Simulation summary

At the PBE level, SnSb [P4/mmm] (remark: doubtful) shows an average electron speed at the Fermi level of 11.35 10⁵ m/s.
At the PBE level, rocksalt TbN (uniaxial [111] strain of +1.6%) shows an average electron speed at the Fermi level of 0.845 10⁵ m/s, a largest atomic spin magnetic moment of 5.874 Bohr magnetons, a strain energy per atom of 2.879 meV/atom and a σ (uniaxial, tension positive) of 4.214 GPa. Experiment gives unstrained TbN (rock salt, Fm-3m) an ordered moment of 7 μB (for Tb).
According to AM05, LiAg [Pm-3m] (on the lattice of MgAg) (remark: doubtful) has an average electron speed at the Fermi level of 9.173 10⁵ m/s.
According to PBE, L12 SiNi3 has an average electron speed at the Fermi level of 1.678 10⁵ m/s.
According to PBEsol, TaSi [P63/mmc, no. 194] (remark: doubtful) has an average electron speed at the Fermi level of 3.875 10⁵ m/s.
According to PBEsol, B2 PdCu [Pm-3m, no. 221] (under an applied pressure of 3 GPa) has an average electron speed at the Fermi level of 3.737 10⁵ m/s, a Drude plasma energy ħω_p averaged over directions of 6.021 eV and a bulk resistivity × MFP, directional mean of 8.532 10⁻¹⁶ Ω m².
According to PBE, InBSbAs [R3m, no. 160] (remark: doubtful) has an average electron speed at the Fermi level of 11.15 10⁵ m/s.
According to optB88-vdW, PtCoOSe [R3m, no. 160] (uniaxial ε_[1-100] = +2.25%, ε⊥ = 0) has an average electron speed at the Fermi level of 3.160 10⁵ m/s, a strain energy per atom of 3.398 meV/atom and a σ (uniaxial, tension positive) of 3.609 GPa.
According to r²SCAN, InGaNSb [P3m1, no. 156] ((0001) plane strained biaxially by +0.5%) (remark: doubtful) has an average electron speed at the Fermi level of 4.349 10⁵ m/s.
According to PBEsol, Se [Pmc21, no. 26] (under an applied pressure of 4 GPa) (remark: doubtful) has an average electron speed at the Fermi level of 12.52 10⁵ m/s.
At the PBEsol level, Au3In [P-3m1, no. 164] (remark: doubtful) shows an average electron speed at the Fermi level of 8.249 10⁵ m/s.
At the revTPSS level, AgGaOSe [R3m, no. 160] (remark: doubtful) shows an average electron speed at the Fermi level of 4.410 10⁵ m/s.
According to PBEsol, B33 CuZr (remark: doubtful) has an average electron speed at the Fermi level of 2.447 10⁵ m/s.
At the LDA level, HfN [P63/mmc] (remark: doubtful) shows an average electron speed at the Fermi level of 5.039 10⁵ m/s.
At the WC level, Li2InHg [Fm-3m, no. 225] (under an applied pressure of 2 GPa) (remark: doubtful) shows an average electron speed at the Fermi level of 12.96 10⁵ m/s.
According to rev-vdW-DF2, Mn2SeTe [P3m1] (on the lattice of Zn2SeTe) has an average electron speed at the Fermi level of 1.701 10⁵ m/s and a largest atomic spin magnetic moment of 4.231 Bohr magnetons.